First-principles data

ErCuAs$_{2}$ in P4/nmm, No. 129, (102) facet; r2SCAN (remark: on (102), nearest to As and Er); barrier to splitting adsorbed H2 in r2SCAN 0.67 eV; barrier to splitting gaseous H2 in r2SCAN 0.483 eV; energy of H2's fragments side by side in r2SCAN -0.14 eV; transition-state energy for splitting H2 in r2SCAN 0.48 eV
YTaGeH in P4/nmm, No. 129; r2SCAN+rVV10; volume 15.9 Å³ per atom
YGa in Cmcm, No. 63; r2SCAN; bulk modulus 72 GPa
SbB$_{15}$Se$_{16}$ in Cm, No. 8; r2SCAN+D4 (remark: without LO-TO splitting); highest zone-center phonon frequency 1025 cm⁻¹
Hf$_{2}$TiSi$_{2}$ in P4/mbm, No. 127, (111) facet; r2SCAN; surface energy 2.24 J/m²
PbTi$_{2}$O$_{6}$ in Pbcn, No. 60; HSE06; calculated least direct gap 3.52 eV; calculated band gap with spin-orbit coupling 3.45 eV; density 6.62 g/cm³; energy above competing phases 35 meV/atom
YNiAl$_{4}$Ge$_{2}$ in R-3m, No. 166; PBEsol; bulk modulus 93 GPa
CaMgO$_{2}$ in Pnma, No. 62; HSE06; calculated least direct gap 4.98 eV